DFT results

Calculations on the (010) facet of ordered Hf0.25Zr0.5Ti0.25O2 (Cmmm) (film 10.3 angstroms in thickness) with DFT (r2SCAN) yield a surface formation energy of 1.1 J m-2.
With DFT (PBE), we obtain for the (001) facet of galena (lead sulfide) (film 5.9 angstroms in thickness) (remark: doubtful: it includes the strain energy of another functional's geometry) a surface formation energy of 0.1 J m-2.
Calculations on the (11-20) facet of ordered Ga0.4Al0.6As0.8Sb0.2 (R3m) (film 4.1 angstroms in thickness) with DFT (PBEsol) yield a surface formation energy of 0.6 J m-2.
Calculations on the (0001) surface of NbW4 (R-3m) (9.3 Å film) with MACE-MPA-0 (machine-learned potential) yield a surface formation energy of 3.9 J m-2.
Calculations on the (110) facet of VTiSi4 (F222) (film 6.1 angstroms in thickness) with revPBE (remark: doubtful: it includes the strain energy of another functional's geometry) yield a surface formation energy of 2.2 J m-2.
With DFT (PBEsol), we obtain for the (11-20) facet of GeSiCSn (R3m) (film 9.4 angstroms in thickness) (remark: doubtful: it includes the strain energy of another functional's geometry) a surface formation energy of 1.2 J m-2.
Calculations on the (110) facet of CuAu-type BiNa (film 14.4 angstroms in thickness) with PET-OMat-S (machine-learned potential) yield a surface formation energy of 0.2 J m-2.
With DFT (r2SCAN), we obtain for the (010) surface of TaNbP2 (Imm2) (8.4 Å film) a surface formation energy of 2.9 J m-2.
With DFT (PBE), we obtain for the (010) surface of ZrTi2N3 (Immm) (8.8 Å film) a surface formation energy of 1.3 J m-2.
With DFT (LDA), we obtain for the (010) facet of ordered PbS0.8Se0.2 (Immm) (film 11.9 angstroms in thickness) (remark: doubtful: it includes the strain energy of another functional's geometry) a surface formation energy of 0.3 J m-2.
Calculations on the (11-20) surface of α-GeTe (R3m) (12.5 Å film) with DFT (LDA) (remark: doubtful: it includes the strain energy of another functional's geometry) yield a surface formation energy of 0.5 J m-2.
Calculations on the (001) surface of HfTa2C3 (I4/mmm) (13.5 Å film) with DFT (PBE) (remark: doubtful: it includes the strain energy of another functional's geometry) yield a surface formation energy of 1.7 J m-2.
With DFT (PBEsol), we obtain for the (10-10) facet of TiHf2N3 (P-3m1) (film 10.8 angstroms in thickness) a surface formation energy of 3.0 J m-2.
With DFT (PBE), we obtain for the (010) facet of NiPtGe2 (P21/m) (film 7.2 angstroms in thickness) (remark: doubtful: it includes the strain energy of another functional's geometry) a surface formation energy of 1.3 J m-2.
With DFT (PBE), we obtain for the (110) facet of SnTi2N3Br (P4/mmm) (film 6.5 angstroms in thickness) (remark: doubtful: it includes the strain energy of another functional's geometry) a surface formation energy of -0.1 J m-2.
With DFT (PBEsol), we obtain for the (100) surface of Ti2Pt2AlAs (Pmn21) (3.9 Å film) a surface formation energy of 1.7 J m-2.
With DFT (PBE), we obtain for the (100) facet of Pb3NiP4 (I-42m) (film 5.9 angstroms in thickness) a surface formation energy of 0.2 J m-2.
With EAM (force field), we obtain for the (100) facet of Cu2AgNi (I-4m2) (film 5.5 angstroms in thickness) a surface formation energy of 1.3 J m-2.
Calculations on the (100) facet of aluminum monoxycarbide (Ima2) (film 7.9 angstroms in thickness) with DFT (PBE) yield a surface formation energy of 1.5 J m-2.
Calculations on the (110) facet of ordered Nb0.5Ta0.5C (P4/mmm) (film 9.0 angstroms in thickness) with PET-MAD-S 1.6 (machine-learned potential) yield a surface formation energy of 1.4 J m-2.
Calculations on the (010) facet of ordered Ga0.25Al0.75P0.25As0.75 (Cm) (film 10.0 angstroms in thickness) with WC yield a surface formation energy of 0.8 J m-2.
Calculations on the (10-10) facet of silver chloride (P63mc) (film 14.5 angstroms in thickness) with RPBE+D3 (remark: doubtful: it includes the strain energy of another functional's geometry) yield a surface formation energy of 0.3 J m-2.
With MACE-MPA-0 (machine-learned potential), we obtain for the (11-20) surface of Pb4SnSe3Te2 (R3m) (6.7 Å film) a surface formation energy of 0.3 J m-2.
Calculations on the (100) facet of MnP-type nickel monosilicide (Pnma) (film 5.2 angstroms in thickness) with SevenNet-l3i5 (machine-learned potential) yield a surface formation energy of 2.0 J m-2.
Calculations on the (001) surface of LaSbO4 (Pbcn) (7.7 Å film) with DFT (PBEsol) yield a surface formation energy of 1.2 J m-2.
Calculations on the (11-20) facet of Ge3C (P-6m2) (film 9.0 angstroms in thickness) with DFT (PBE) (remark: doubtful: it includes the strain energy of another functional's geometry) yield a surface formation energy of -0.3 J m-2.
With PET-MAD-S 1.6+D3(BJ) (machine-learned potential), we obtain for the (11-20) surface of CuPt-ordered In2PAs (R3m) (6.3 Å film) a surface formation energy of 0.8 J m-2.
With MEAM (force field), we obtain for the (11-20) surface of Co2Pd (P-3m1) (6.4 Å film) a surface formation energy of 2.1 J m-2.
With rev-vdW-DF2, we obtain for the (001) facet of pyrite-type platinum dibismuthide (Pa-3) (film 10.1 angstroms in thickness) (remark: doubtful: it includes the strain energy of another functional's geometry) a surface formation energy of 0.7 J m-2.
With DFT (PBEsol), we obtain for the (100) facet of Ni6Co (C2/m) (film 5.0 angstroms in thickness) a surface formation energy of 2.6 J m-2.
Calculations on the (100) facet of NiIrGe2 (Pmn21) (film 3.6 angstroms in thickness) with SevenNet-l3i5 (machine-learned potential) yield a surface formation energy of 0.8 J m-2.
With PET-OMAD-S (machine-learned potential), we obtain for the (010) facet of Mo5Nb (Cmmm) (film 6.7 angstroms in thickness) a surface formation energy of 2.9 J m-2.